Simulation summary

When HfAu2BaSe4 [I222] is calculated with PBEsol, the electron effective mass m* is 0.59 m_0.